Simulation summary

According to DFT (r2SCAN), LaTh2BiSb2 (space group P-3m1, No. 164) has a density of 8.63 g/cm^3, an E_compound − E_competing phases of 28 meV atom⁻¹, a cohesive energy of the solid of 5.01 eV atom⁻¹ and a DOS(EF) of 0.61 per eV per atom.

According to r²SCAN+rVV10, Tl4BaI6 (space group I4/mmm) has a density of 6.52 g/cm^3 and a cohesive energy of the solid of 2.92 eV atom⁻¹.